Formula & Symmetry & Case & Method & Remark & Top optical phonon [cm⁻¹] \\
\hline
NaInSnF6 & P312 & +1% biaxial strain in the (0001) plane, other dimensions held & r2SCAN & without LO-TO splitting & 542 \\
Ir4GeSi & P4mm & - & PBEsol & without LO-TO splitting & 465 \\